## CsAgTe (P-6m2)
PBEsol results
elastic Debye temperature: 162.0 K

## Zr₂GeSi₂ (C2/c, no. 15)
PBEsol results
elastic Debye temperature: 386.2 K

## Ti₄CN₃ (Pmmm, no. 47)
PBEsol results
elastic Debye temperature: 966.7 K

## ZrAlC2 (P4/mmm)
PBEsol results
elastic Debye temperature: 670.0 K